Simulation summary

Q: What does r2SCAN molecular dynamics give for the recoil ejection of Hf from the surface of bare monoclinic HfO₂(1̄11) slab (PKA: Hf, 6 Hf-O bonds to the surface, depth 0.91 Å below the highest atom, polar angle 25° from the outward normal, random unblocked azimuth, 1.31 nm² cell, 0 K) (remark: not checked against measurements; may be off, as the trajectory didn't conserve energy well; from the kinematics of one elastic head-on hit from behind, so not a sputtering threshold)?
A: The min. He ion impact energy for threshold recoil is 328 eV, the min. Ne ion impact energy for threshold recoil is 77.1 eV, the min. Ar ion impact energy for threshold recoil is 47.1 eV, the min. Kr ion impact energy for threshold recoil is 32.4 eV, the min. Xe ion impact energy for threshold recoil is 28.8 eV and the knock-on threshold (incident electron energy) is 1100 keV.

Q: What does r2SCAN molecular dynamics give for the recoil ejection of Si from the surface of reconstructed clean β-Si₃N₄(0001) (PKA: Si, 3 Si-N bonds to the surface, depth 0.66 Å below the highest atom, polar angle 25° from the outward normal, random unblocked azimuth, 1.50 nm² cell, 0 K) (remark: not checked against measurements; from the kinematics of one elastic head-on hit from behind, so not a sputtering threshold)?
A: The min. He ion impact energy for threshold recoil is 44.0 eV, the min. Ne ion impact energy for threshold recoil is 19.8 eV, the min. Ar ion impact energy for threshold recoil is 19.8 eV, the min. Kr ion impact energy for threshold recoil is 25.6 eV, the min. Xe ion impact energy for threshold recoil is 33.1 eV and the knock-on threshold (incident electron energy) is 205 keV.